With r2SCAN+rVV10, we obtain for antipolar orthorhombic Pbca Hf0.5Zr0.5O2 with a cerium cation fraction of 6.25% (clamped to the polar phase's (001) plane at +1% biaxial strain, in its own lowest orientation, one quasi-random Hf15Zr15Ce2O64 cell) (remark: not checked against measurements) a ΔE relative to the polar Pca2_1 film of -14.2 meV per formula unit.
Calculations on o-HfO2 (Pca2₁, polar) (clamped to the polar phase's (011) plane at -1% biaxial strain, in its own lowest orientation) with r2SCAN+rVV10 (remark: not checked against measurements) yield a ΔE relative to the polar Pca2_1 film of 0.0 meV per formula unit.
Calculations on the P21/c monoclinic phase of Hf0.5Zr0.5O2 with Ge dopants occupying 6.25% of cation sites (clamped to the polar phase's (001) plane at 0% biaxial strain, in its own lowest orientation, one quasi-random Hf15Zr15Ge2O64 cell) with GGA-PBEsol (remark: not checked against measurements) yield a ΔE relative to the polar Pca2_1 film of -34.4 meV per formula unit.
Calculations on La-doped m-Hf0.5Zr0.5O2 (P21/c), 6.25 cat% La, with 1.56% compensating O vacancies (clamped to the polar phase's (111) plane at -3% biaxial strain, in its own lowest orientation, one quasi-random Hf15Zr15La2O63 cell) with LDA (remark: not checked against measurements) yield a ΔE relative to the polar Pca2_1 film of 31.0 meV per formula unit.
Calculations on the antipolar Pbca phase of ZrO2 with Mg substituted on 3.12% of the cation sites and 1.56% of the O sites vacant for charge compensation (clamped to the polar phase's (001) plane at +2% biaxial strain, in its own lowest orientation, one quasi-random Zr31MgO63 cell) with GGA-PBEsol (remark: not checked against measurements) yield a ΔE relative to the polar Pca2_1 film of -17.2 meV per formula unit.
Calculations on the antipolar Pbca phase of Hf0.5Zr0.5O2 with Y substituted on 6.25% of the cation sites and 1.56% of the O sites vacant for charge compensation (clamped to the polar phase's (111) plane at +3% biaxial strain, in its own lowest orientation, one quasi-random Hf15Zr15Y2O63 cell) with r2SCAN+rVV10 (remark: not checked against measurements) yield a ΔE relative to the polar Pca2_1 film of -4.1 meV per formula unit.
Calculations on t-Hf0.5Zr0.5O2:Sc (P42/nmc) with 6.25% Sc on the cation sublattice and 1.56% charge-compensating V_O on the O sublattice (clamped to the polar phase's (111) plane at -1% biaxial strain, in its own lowest orientation, one quasi-random Hf15Zr15Sc2O63 cell) with LDA (remark: the same calculation in r2SCAN+rVV10 missed its lab check) yield a ΔE relative to the polar Pca2_1 film of 14.4 meV per formula unit.
Calculations on polar orthorhombic (Pca21) HfO2 with Ca on 3.12% of the cation sites and compensating vacancies on 1.56% of the O sites (clamped to the polar phase's (001) plane at +2% biaxial strain, in its own lowest orientation, one quasi-random Hf31CaO63 cell) with LDA (remark: not checked against measurements) yield a ΔE relative to the polar Pca2_1 film of -14.9 meV per formula unit.
Calculations on monoclinic (P21/c) Hf0.5Zr0.5O2 with Ti on 6.25% of the cation sites (clamped to the polar phase's (001) plane at +1% biaxial strain, in its own lowest orientation, one quasi-random Hf15Zr15Ti2O64 cell) with r²SCAN (remark: not checked against measurements) yield a ΔE relative to the polar Pca2_1 film of -46.6 meV per formula unit.
With r²SCAN, we obtain for the antipolar Pbca phase of HfO2 with Mg substituted on 3.12% of the cation sites and 1.56% of the O sites vacant for charge compensation (clamped to the polar phase's (111) plane at +3% biaxial strain, in its own lowest orientation, one quasi-random Hf31MgO63 cell) (remark: not checked against measurements) a ΔE relative to the polar Pca2_1 film of 8.4 meV per formula unit.
Calculations on monoclinic (P21/c) HfO2 with Ba on 3.12% of the cation sites and compensating vacancies on 1.56% of the O sites (clamped to the polar phase's (111) plane at +2% biaxial strain, in its own lowest orientation, one quasi-random Hf31BaO63 cell) with GGA-PBEsol (remark: not checked against measurements) yield a ΔE relative to the polar Pca2_1 film of -15.9 meV per formula unit.
With LDA, we obtain for polar orthorhombic (Pca21) ZrO2 with Ti on 6.25% of the cation sites (clamped to the polar phase's (001) plane at 0% biaxial strain, in its own lowest orientation, one quasi-random Zr30Ti2O64 cell) (remark: not checked against measurements) a ΔE relative to the polar Pca2_1 film of 0.0 meV per formula unit.